First-principles data

With HSEsol, we obtain for the (001) facet of Cs4 O4 Ru1 (I4/m) (11.8 Å film) (remark: not the ground state) a largest spin moment on one atom of 1.179 μB.